Simulation summary

interstitial O near the interface of amorphous HfO2 on amorphous InGaZnO4, 3.9 Å into the amorphous HfO2 from interface 1, bonded to 3 Hf + 1 O at charge +2, bonded to 3 Hf at charge -2 / TASK (remark: one site in one model; one charge is only metastable; the glass itself may hold the carrier; not converged with the cell's size; the same calculation in HSE06 missed its lab check) / E(+2/+1) − EV, with EV of amorphous InGaZnO4: -0.10 eV